Calculated properties

Task: estimate the r2SCAN+rVV10 result for a Sb adatom on Ag(111).
Answer: nearest Ag neighbor distance in the transition-state geometry of the most favorable hop 2.65 Å, height h at the TS of the most favorable hop, above the top atom of the clean surface 2.03 Å, net Bader charge at the saddle point of the lowest-energy hopping path 0.03 e and magnitude of the adatom's Hirshfeld spin moment at the transition state of the lowest-barrier hop 0.00 μ_B

Task: estimate the r2SCAN+rVV10 result for a single W adatom on Mo(110) covered by one pseudomorphic Ag layer (remark: the clean slab's structure differs between functionals; the added element's arrangement is assumed).
Answer: d_min(adatom–Ag) at the lowest-energy adsorption site 2.71 Å, zad − z_top(clean) at the lowest-energy site 2.00 Å, Bader charge at the most stable site 0.29 e and Hirshfeld spin moment (absolute value) of the adsorbed atom at its global-minimum adsorption site 3.95 μ_B

Task: estimate the r2SCAN+rVV10 result for Ru adatom on Ag(2 ML)/Ru(0001), pseudomorphic (remark: the added element's arrangement is assumed).
Answer: nearest Ag neighbor distance in the transition-state geometry of the most favorable hop 2.63 Å, height h at the TS of the most favorable hop, above the top atom of the clean surface 2.08 Å, net Bader charge at the saddle point of the lowest-energy hopping path 0.18 e and magnitude of the adatom's Hirshfeld spin moment at the transition state of the lowest-barrier hop 2.73 μ_B